Simulation summary

When C19H15ClN2O (P-1) is calculated with r2SCAN+rVV10 shifted to the HSE06 gap, the real part of the refractive index at 589 nm with the electric field 34° off the b axis is 1.64, the real part of the refractive index at 589 nm with the electric field 56° off the b axis is 1.90 and the n (λ = 589 nm, E at 43° to c) is 2.49.